Task: estimate the r2SCAN meta-GGA result for ScLaO3 in C2/c.
Answer: direction-averaged hole mass mh (harmonic mean) 0.874 m_0, shear modulus (VRH average) 80.74 GPa, polycrystalline Young's modulus (Hill) 207.0 GPa, highest Gamma-point phonon wavenumber of the calculated cell 694.0 cm⁻¹, polycrystalline Poisson's ratio ν (Hill average) 0.282 and longitudinal wave speed cL in a polycrystal 6.781 km/s

Q: What does r2SCAN+D3(BJ)-ATM give for CaZrSiGeO7 in P1 (remark: doubtful)?
A: The direction-averaged hole mass mh (harmonic mean) is 3.173 m_0.

Task: estimate the DFT (PBEsol) result for GaPSSe3 in P1.
Answer: direction-averaged hole mass mh (harmonic mean) 0.592 m_0, shear modulus (VRH average) 14.75 GPa, polycrystalline Young's modulus (Hill) 36.19 GPa, polycrystalline Poisson's ratio ν (Hill average) 0.227 and longitudinal wave speed cL in a polycrystal 3.165 km/s

Q: What does r2SCAN meta-GGA give for RbLiCdO2 in C2/m (remark: doubtful)?
A: The direction-averaged hole mass mh (harmonic mean) is 2.098 m_0.

Q: What does AM05 give for MgTl2SiS4 in I-42m?
A: The direction-averaged hole mass mh (harmonic mean) is 0.667 m_0.

Q: What does r2SCAN meta-GGA give for SnNa2TeO6 in R-3?
A: The direction-averaged hole mass mh (harmonic mean) is 2.937 m_0.

Q: What does MVS give for InYK2O4 in P2/m (remark: doubtful)?
A: The direction-averaged hole mass mh (harmonic mean) is 1.353 m_0.

Task: estimate the r2SCAN meta-GGA result for Cd2RbCsAs2 in P4mm.
Answer: direction-averaged hole mass mh (harmonic mean) 0.446 m_0

Task: estimate the HSE06 hybrid DFT result for RbCsN3I in P4212 (remark: doubtful).
Answer: direction-averaged hole mass mh (harmonic mean) 1.468 m_0

Task: estimate the HSE06 hybrid DFT result for PbSnHgMgP4 in I-4.
Answer: direction-averaged hole mass mh (harmonic mean) 0.157 m_0 and energy of mixing ΔE_mix (reference states: MgHgSn2P4 and MgHgPb2P4, both in space group I-4) 0.339 meV per atom

Q: What does DFT (PBEsol) give for Zn2Rb2PAs in P-6m2?
A: The direction-averaged hole mass mh (harmonic mean) is 0.116 m_0, the shear modulus (VRH average) is 25.43 GPa, the polycrystalline Young's modulus (Hill) is 62.02 GPa, the elastic constant C11 is 103.7 GPa and the elastic constant C12 is 30.59 GPa.

Task: estimate the DFT (PBEsol) result for Al3In2As3P2 in R3m.
Answer: direction-averaged hole mass mh (harmonic mean) 0.204 m_0